First-principles data

crystal, symmetry, case, method, substitution energy [eV]
rhombohedral Ca3 Pt1 Zn8, "R-3m, No. 166", "Ag_Zn (6-fold site), substituted fraction x = 1/32", PET-OMAD-S (machine-learned potential), -0.02